Calculated properties

According to r²SCAN+rVV10, P-3m1 MgBr2(0001) on Pa-3 MgSe2(100) has a work of interfacial separation of 0.177 J m⁻², a closest atomic contact across the interface of 3.48 Å and an interfacial dipole of -0.111 eV. At the r²SCAN+rVV10 level, hexagonal Ru(0001)/perovskite GdGaO3(110) (remark: this method failed a lab check: work of separation) shows a work of interfacial separation of 1.54 J m⁻². According to r²SCAN+rVV10, cubic CoAl(110)/cubic Co2MnSi(110) has a work of interfacial separation of 5.35 J m⁻², a closest atomic contact across the interface of 2.42 Å and a ΔΦ (CoAl relative to Co2MnSi) of 0.218 eV. According to r²SCAN+rVV10, hexagonal Hf(0001)/cubic CdF2(111) (remark: this method failed a lab check: work of separation) has a work of interfacial separation of 3.06 J m⁻². According to r²SCAN+rVV10, rock-salt KI(110)/hexagonal SrCuAs(10-10) has a work of interfacial separation of 0.385 J m⁻², a closest atomic contact across the interface of 2.58 Å and an interfacial dipole of -1.07 eV. According to r²SCAN+rVV10, cubic KZnF3(110)/zircon-type TaBO4(100) has a work of interfacial separation of 1.53 J m⁻², a closest atomic contact across the interface of 2.02 Å and an interfacial dipole of -0.439 eV. According to r²SCAN+rVV10, 2L-ZrNCl has an interlayer separation energy of 0.242 J m⁻², a shear stiffness per unit area of 11.4 GPa/nm and a van der Waals gap (nucleus to nucleus) of 3.01 Å. At the r²SCAN+rVV10 level, Fm-3m KCl(100) on P-3m1 Ge2Sb2Te5(0001) shows a work of interfacial separation of 0.193 J m⁻², a closest atomic contact across the interface of 3.62 Å and an interfacial dipole of -0.277 eV.